Computed values

Calculations on a (20-1)-oriented AlSc14GdBa16O40 surface in Pm with DFT-r2SCAN yield a specific surface energy of 0.84 J/m^2.
Calculations on a (100)-oriented WRbO3 surface in Pm-3m with r2SCAN+rVV10 yield a specific surface energy of 1.12 J/m^2.
With DFT-r2SCAN, we obtain for a (3-11)-oriented Lu16O23 surface in P1 a specific surface energy of 1.14 J/m^2.
With DFT-r2SCAN, we obtain for a (321)-oriented Sn3MgCa4 surface in I4/mcm a specific surface energy of 0.71 J/m^2.
With DFT-r2SCAN, we obtain for a (110)-oriented PdRhBa2 surface in Cm a specific surface energy of 0.54 J/m^2.
Calculations on a (0001)-oriented silicon ditelluride surface in P63mc with r2SCAN+rVV10 yield a specific surface energy of 0.16 J/m^2.
Calculations on a (10-11)-oriented AlSbTeO6 surface in P312 with r2SCAN+D4 yield a specific surface energy of 0.90 J/m^2.
Calculations on a (21-31)-oriented Pd9Y3Sr2P7 surface in P-6 with r2SCAN+rVV10 yield a specific surface energy of 1.32 J/m^2.
With r2SCAN+rVV10, we obtain for a (31-3)-oriented GaCd2AgSe2S2 surface in Cm a specific surface energy of 0.43 J/m^2.
With DFT-r2SCAN, we obtain for the (110) surface of Hf3Ge in I-4 a specific surface energy of 1.84 J/m^2.
Calculations on a (201)-oriented InPt2La2 surface in P4/mbm with r2SCAN+rVV10 yield a specific surface energy of 1.12 J/m^2.
With DFT-r2SCAN, we obtain for a (110)-oriented Ta4ScC4 surface in I4/m a specific surface energy of 2.50 J/m^2.
With DFT-r2SCAN, we obtain for the (112) surface of NbPt in Pmmn a specific surface energy of 2.35 J/m^2.
With DFT-r2SCAN, we obtain for a (11-20)-oriented LaAlC3N6 surface in R3c a specific surface energy of 0.48 J/m^2.
With DFT-r2SCAN, we obtain for a (010)-oriented Al3Cd2Ag4 surface in Amm2 a specific surface energy of 0.71 J/m^2.
Calculations on a (101)-oriented CoFeTaTiAs2 surface in Pmn21 (no spin) with DFT-r2SCAN (remark: may be polar) yield a specific surface energy of 2.19 J/m^2.